- the reaction TiBr2* + H* → TiBr* + HBr* on Si/Ti-terminated C54-TiSi2(131) (axes a < b < c): harmonic transition-state theory on RPBE//rev-vdW-DF2 (remark: no saddle, and the path may rise further) log10 of the forward rate constant in s⁻¹ (200 °C, per site at unit coverages) -12.6, log10 of the forward rate constant in s⁻¹ (300 °C, per site at unit coverages) -8.0, log10 of the forward rate constant in s⁻¹ (400 °C, per site at unit coverages) -4.7, log10 of the backward rate constant in s⁻¹ (300 °C, per site at unit coverages) 11.0
- H2(a) → 2 H(a) step on a NiAl(100) slab with Al termination: harmonic transition-state theory on RPBE//rev-vdW-DF2 log10 of the forward rate constant in s⁻¹ (200 °C) 6.9, log10 of the forward rate constant in s⁻¹ (300 °C) 7.4, log10 of the forward rate constant in s⁻¹ (400 °C) 7.7, log10 of the backward rate constant in s⁻¹ (300 °C, per site at unit coverages) 3.3, log10 of the reaction probability per collision from the gas (300 °C) -4.1
- reaction Rh(acac)(cod)* → Rh(cod)* + acac* on Rh(211) precovered with 7.9 O per nm², 1.78 nm² cell, acac: acetylacetonate, cod: 1,5-cyclooctadiene: harmonic transition-state theory on rev-vdW-DF2 (remark: this method missed its lab check on clean surfaces' barriers; the surface itself rearranges; only an estimate, as no saddle converged; may be too fast, as any rise to the separated fragments isn't counted) log10 of the forward rate constant in s⁻¹ (200 °C) 8.9, log10 of the forward rate constant in s⁻¹ (300 °C) 9.9, log10 of the forward rate constant in s⁻¹ (400 °C) 10.5
- reaction Ir(MeCp)(cod)* → Ir(MeCp)* + cod* on Ir(211) precovered with 1.1 (MeCp) per nm², 1.82 nm² cell, cod: 1,5-cyclooctadiene: harmonic transition-state theory on r²SCAN+rVV10//rev-vdW-DF2 (remark: the same calculation in rev-vdW-DF2 missed its lab check on clean surfaces' barriers; an adsorbate's ring lies on the surface, and has nearly left its metal; DFT didn't follow the whole path; may be too fast, as any rise to the separated fragments isn't counted) log10 of the forward rate constant in s⁻¹ (200 °C) 6.2, log10 of the forward rate constant in s⁻¹ (300 °C) 7.5, log10 of the forward rate constant in s⁻¹ (400 °C) 8.4
- reaction Ru(cymene)(tmm)* → Ru(CH2C(CH)CH2)(cymene)* + H* on Ru(0001) precovered with 5.0 O per nm², 1.59 nm² cell, cymene: p-cymene, tmm: trimethylenemethane: harmonic transition-state theory on r²SCAN+rVV10//rev-vdW-DF2 (remark: the same calculation in rev-vdW-DF2 missed its lab check on clean surfaces' barriers; the barrier may be too low, as DFT didn't follow the whole path; may be too fast, as any rise to the separated fragments isn't counted) log10 of the forward rate constant in s⁻¹ (200 °C) 9.0, log10 of the forward rate constant in s⁻¹ (300 °C) 9.8, log10 of the forward rate constant in s⁻¹ (400 °C) 10.4
- CH3CH2CH2C* dissociation to CH3CH2CHC* and H* on Mo/Si-terminated t-MoSi2(110): harmonic transition-state theory on rev-vdW-DF2 (remark: this method missed its lab check on barriers) log10 of the forward rate constant in s⁻¹ (200 °C) 7.9, log10 of the forward rate constant in s⁻¹ (300 °C) 8.9, log10 of the forward rate constant in s⁻¹ (400 °C) 9.6, log10 of the backward rate constant in s⁻¹ (300 °C, per site at unit coverages) 10.4
- the reaction cyclo[C(CHCH2)CHCHCHCH]* → cyclo[C(CCH2)CHCHCHCH]* + H* on Ru/Si-terminated CsCl-type RuSi(110) precovered with 14.4 Si per nm², 0.97 nm² cell: harmonic transition-state theory on r²SCAN+rVV10//rev-vdW-DF2 (remark: the same calculation in rev-vdW-DF2 missed its lab check on clean surfaces' barriers; the surface itself rearranges; the layer rearranges into a higher form than its reference, and a lower one may exist; the barrier may be too high, as the path starts above the reactants' lowest state) log10 of the forward rate constant in s⁻¹ (200 °C) -2.4, log10 of the forward rate constant in s⁻¹ (300 °C) 0.4, log10 of the forward rate constant in s⁻¹ (400 °C) 2.4
- reaction Hf(N(CH3)2)3(Cp)* → Hf(cyclo[CCHCHCHCH])(N(CH3)2)3* + H* on Si-terminated HfSi(210) (axes b < c < a): harmonic transition-state theory on optB88-vdW//rev-vdW-DF2 (remark: the same calculation in rev-vdW-DF2 missed its lab check on barriers) log10 of the forward rate constant in s⁻¹ (200 °C) 5.7, log10 of the forward rate constant in s⁻¹ (300 °C) 7.0, log10 of the forward rate constant in s⁻¹ (400 °C) 7.8, log10 of the reaction probability per collision from the gas (300 °C) 0.0
- Ta(CH3O)4(NH)* dissociation to Ta(CH3O)4N* + H* over ε-TaN(10-11) with N termination: harmonic transition-state theory on RPBE//rev-vdW-DF2 log10 of the forward rate constant in s⁻¹ (200 °C) 4.9, log10 of the forward rate constant in s⁻¹ (300 °C) 6.4, log10 of the forward rate constant in s⁻¹ (400 °C) 7.5, log10 of the backward rate constant in s⁻¹ (300 °C, per site at unit coverages) -5.2
- reaction Al(CH3)2(Cp)* → Al(CH3)(Cp)* + CH3* on Al/Cu-terminated θ-CuAl2(101): harmonic transition-state theory on r²SCAN+rVV10//rev-vdW-DF2 (remark: the same calculation in rev-vdW-DF2 missed its lab check on barriers) log10 of the forward rate constant in s⁻¹ (200 °C) 11.1, log10 of the forward rate constant in s⁻¹ (300 °C) 11.3, log10 of the forward rate constant in s⁻¹ (400 °C) 11.5, log10 of the backward rate constant in s⁻¹ (300 °C, per site at unit coverages) 8.6, log10 of the reaction probability per collision from the gas (300 °C) 0.0
- scission of surface-bound CH3N(CH)CHCH into surface-bound CH3NCH and C2H2 on the Co/Si termination of CoSi2(110): harmonic transition-state theory on r²SCAN+rVV10//rev-vdW-DF2 (remark: the same calculation in rev-vdW-DF2 missed its lab check on barriers) log10 of the forward rate constant in s⁻¹ (200 °C) 3.8, log10 of the forward rate constant in s⁻¹ (300 °C) 5.3, log10 of the forward rate constant in s⁻¹ (400 °C) 6.4, log10 of the backward rate constant in s⁻¹ (300 °C, per site at unit coverages) 0.2
- surface reaction TaBr5* + H* ⟶ TaBr4* + HBr* over Al-terminated Al3Ta(110) with 17.2 nm⁻² of preadsorbed H, lateral cell area: 1.4 nm²: harmonic transition-state theory on rev-vdW-DF2 (remark: this method missed its lab check on clean surfaces' barriers; the surface itself rearranges; the layer rearranges into a higher form than its reference, and a lower one may exist; it may split as it lands; the barrier may be too high, as the path starts above the reactants' lowest state; close to its periodic image, so may depend on the cell's size; the search may have missed a lower arrangement of the layer; may include a further rebuilding of the surface; the path's real top is probably higher; only an estimate, as no saddle converged; may be too fast, as any rise to the separated fragments isn't counted) log10 of the forward rate constant in s⁻¹ (200 °C, per site at unit coverages) -23.3, log10 of the forward rate constant in s⁻¹ (300 °C, per site at unit coverages) -16.9, log10 of the forward rate constant in s⁻¹ (400 °C, per site at unit coverages) -12.4
- reaction Ni(tmeda)(C2H4)Cl* → Ni(tmeda)Cl* + C2H4* on Ni(111), tmeda: tetramethylethylenediamine: harmonic transition-state theory on rev-vdW-DF2 (remark: this method missed its lab check on barriers; the path may rise further; only an estimate, as no saddle converged; further bonds break past the saddle) log10 of the forward rate constant in s⁻¹ (200 °C) 10.3, log10 of the forward rate constant in s⁻¹ (300 °C) 10.8, log10 of the forward rate constant in s⁻¹ (400 °C) 11.1, log10 of the backward rate constant in s⁻¹ (300 °C, per site at unit coverages) 4.5
- Al(C2H5)2Cl* → Al(C2H5)2* + Cl* on the Al-terminated Ni2Al3(10-11) surface: harmonic transition-state theory on r²SCAN+rVV10//rev-vdW-DF2 (remark: the same calculation in rev-vdW-DF2 missed its lab check on barriers) log10 of the forward rate constant in s⁻¹ (200 °C) 9.8, log10 of the forward rate constant in s⁻¹ (300 °C) 10.2, log10 of the forward rate constant in s⁻¹ (400 °C) 10.4, log10 of the backward rate constant in s⁻¹ (300 °C, per site at unit coverages) 7.8, log10 of the reaction probability per collision from the gas (300 °C) 0.0
- SiF2CH3* → CH3* + SiF2* step on the Si-terminated ZrSi2(021) slab (bulk axes ordered c < a < b): harmonic transition-state theory on RPBE//rev-vdW-DF2 log10 of the forward rate constant in s⁻¹ (200 °C) -4.8, log10 of the forward rate constant in s⁻¹ (300 °C) -1.8, log10 of the forward rate constant in s⁻¹ (400 °C) 0.4, log10 of the backward rate constant in s⁻¹ (300 °C, per site at unit coverages) -3.1
- reaction Pt(CH3)2(CO)2* → Pt(CH2)(CH3)(CO)2* + H* on Si-terminated PtSi(011) (axes b < a < c) precovered with 3.8 CH3 per nm², lateral cell area: 1.58 nm²: harmonic transition-state theory on r²SCAN+rVV10//rev-vdW-DF2 (remark: the same calculation in rev-vdW-DF2 missed its lab check on clean surfaces' barriers; may be too fast, as any rise to the separated fragments isn't counted) log10 of the forward rate constant in s⁻¹ (200 °C) 0.0, log10 of the forward rate constant in s⁻¹ (300 °C) 2.2, log10 of the forward rate constant in s⁻¹ (400 °C) 3.8, log10 of the reaction probability per collision from the gas (300 °C, if the layer doesn't block it) -3.0